Simulation summary

- CuAl2(SeO3)4 (P2_1/c, No. 14): r2SCAN+U+rVV10 formation energy -1.54 eV atom⁻¹
- TiTaFeRu (P4mm, No. 99): r2SCAN density of states at the Fermi level with spin-orbit coupling 0.54 per eV per atom, cohesive energy with SOC 6.12 eV atom⁻¹
- FrNb(PO4)2 (C2/m, No. 12): r2SCAN electron effective mass along b 0.74 mₑ, electron effective mass m_e* along the a direction 2.1 mₑ, conduction-band effective mass normal to the (001) plane 27 mₑ
- CuPS3 (C2/m, No. 12): r2SCAN electron density-of-states effective mass 1.0 mₑ, effective density of states at the conduction band edge at 300 K 2.6e+19 per cm³, energy of the next conduction band above the lowest one 1.04 eV, effective hole mass 2.0 mₑ, hole DOS mass m_dh 3.2 mₑ, N_V (300 K) 1.5e+20 per cm³
- YRh2Sn (P4/mmm, No. 123): r2SCAN ratio of absorption cross-section to particle volume for a small sphere suspended in water at wavelengths of 400 to 700 nm 17 μm²/μm³, ratio of absorption cross-section to particle volume for a small sphere suspended in water at wavelengths of 700 to 1350 nm 5.2 μm²/μm³
- NaTl2GaBr4 (P2/m): r2SCAN+rVV10 ΔE(VB1–VB2) 1.96 eV
- Pt12InSb3 (Fmm2, No. 42): r2SCAN mean atoms-in-molecules (AIM) charge on Pt -0.36 e, mean atoms-in-molecules (AIM) charge on In 1.14 e, mean atoms-in-molecules (AIM) charge on Sb 1.04 e
- Nb2Cr (I4/mmm, No. 139): r2SCAN bandwidth of hyperbolic dispersion 0.00 eV, average interband dielectric loss factor ε″ over the 800–2500 nm band 40
- LuRuB4 (Pbam, No. 55): r2SCAN density of states at the Fermi level 0.14 per eV per atom
- YbRh6P4 (P-6, No. 174): r2SCAN cell volume per atom 14.2 Å3/atom
- C12H8CuN2O4 (Cc, No. 9): r2SCAN+rVV10 electron effective mass m_e* along the a direction 31 mₑ
- C11H9Br3Cu2N2O2 (P-1, No. 2): HSE06 size of the largest magnetic moment inside any copper atomic sphere 0.67 Bohr magnetons, size of the largest magnetic moment inside any oxygen atomic sphere 0.12 Bohr magnetons, size of the largest magnetic moment inside any bromine atomic sphere 0.12 Bohr magnetons
- LaMn2GeC (Cmcm, No. 63): r2SCAN cell volume per atom 16.9 Å3/atom
- Ca3GeBr8 (R-3m, No. 166): r2SCAN+rVV10 effective hole mass parallel to the ab plane 1.5 mₑ, hole effective mass along [001] 2.9 mₑ
- K3SmHo2Te6 (C2/m): HSE06 (remark: 4f levels left out) calculated E_gap 1.90 eV
- K4Na2Si6O15 (C2/c, No. 15): r2SCAN linear pressure coefficient of E_g 92.5 meV/GPa, calculated volume deformation potential of the band gap a_V -3.99 eV, calculated dE_g^dir/d ln V -4.19 eV, incompressibility K 43.2 GPa